Computed values

Task: estimate the rev-vdW-DF2//r2SCAN+rVV10 result for the reaction O-Si(SiCl3)Cl2* + H2O → O-SiCl2(OH)* + SiHCl3 (co-reactant's ligand exchange; following O-H* + Si2Cl6 → O-Si(SiCl3)Cl2* + HCl; the grafted Si is bonded to one O of the surface; SiCl3 = trichlorosilyl) on α-cristobalite SiO2(101) with 4.9 single silanols per nm² (1.63 nm² cell) (remark: not checked against measurements).
Answer: binding energy of the reactant to the surface (negative if bound) -0.64 eV and energy of the separated products relative to the separated reactants for the best site identified -1.10 eV

Q: What does r2SCAN+rVV10 give for a single As atom adsorbed on a suspended 2H-MoS$_2$ monolayer?
A: The preferred charge state when the Fermi level lies at the middle of the band gap is 0.00 e.

Task: estimate the DFT (r2SCAN) result for an O atom (bonded to 3 In; 3.26 Å from the defect) at interstitial H (charge -1; as a hydroxyl; nearest metals In at 2.5 Å, In at 2.6 Å, In at 2.8 Å, In at 3.0 Å and In at 3.3 Å) in amorphous indium gallium oxide with an atomic In:Ga ratio of 3:1 (remark: not checked against measurements; a learned potential made the glass; it may ionize in a larger cell; metals trap two of the electrons, and in HSE06 such forms are almost never as stable as charge +1; without the cell's charged background, about 0.2 eV higher per unit of positive charge; with the core hole its sign may differ).
Answer: O 1s binding energy shift in the initial-state approximation, relative to the O mean in the pristine film -0.16 eV and initial-state contribution to the O 1s binding energy shift, referenced to the same atom with no defect present 0.33 eV

Task: estimate the harmonic transition-state theory on RPBE//rev-vdW-DF2 result for the elementary step RuH$_2$(PF$_3$)$_4$* → RuH(PF$_3$)$_4$* + H* on RuAl(100) (Al termination) with C$_2$H$_5$ pre-adsorbed at 4.3 per nm² (1.61 nm² of surface per periodic cell) (remark: an adsorbed state may be short-lived; only a state on top of the layer, and a chemisorbed one may have been missed; the program warned about an electronic state; may be too fast, as any rise to the separated fragments isn't counted; the reactant is unbound in this method, so this means little).
Answer: log10 k$_f$(200 °C) in s⁻¹ -18.3, log10 k$_f$(300 °C) in s⁻¹ -12.9 and log10 k$_f$(400 °C) in s⁻¹ -9.1

Q: What does hybrid DFT (HSE06) give for substitutional copper (Cu_Ga) near the interface in an amorphous SiO$_2$-on-InGaZnO$_4$ stack, both layers amorphous (2.8 Å deep in a-InGaZnO$_4$, measured from interface 1) (remark: one site in one model; the glass itself may hold the carrier; involves a charge at which the stack's own anions bond to each other)?
A: The thermodynamic transition level ε(+2/+1) relative to the valence band maximum of amorphous InGaZnO$_4$ is 0.41 eV.

Q: What does hybrid DFT (HSE06) give for Ge on Ga's site with added H near the interface of Al2O3 on cation-terminated In0.5Ga0.5As(001) (3.6 Å inside In$_{0.5}$Ga$_{0.5}$As from interface 1, the cation-terminated top In$_{0.5}$Ga$_{0.5}$As (001) surface capped by Al$_2$O$_3$) (remark: one site in one model; a metastable level; this method missed its lab check)?
A: The ε(+1/0) − E$_{VBM}$, In$_{0.5}$Ga$_{0.5}$As is 0.14 eV.

Task: estimate the ωB97M-V//ωB97X-D3(BJ) result for the gas-phase dissociation CrO2(OiPr)2⁺ → CrO(OiPr)2⁺ + O (remark: not checked against measurements; the double hybrid and the other functionals disagree; the ion is at best metastable).
Answer: D(0 K) 2.72 eV

Task: estimate the DFT (r2SCAN) result for Cl on O's site in amorphous In-Ga oxide (In:Ga = 1:2) (mean over sites) (remark: a learned potential made the glass; not checked against measurements).
Answer: Fermi level, counted upwards from the conduction band minimum, at which the ion takes two electrons and parts into a neutral O vacancy and a distant ion (charge +1) 0.65 eV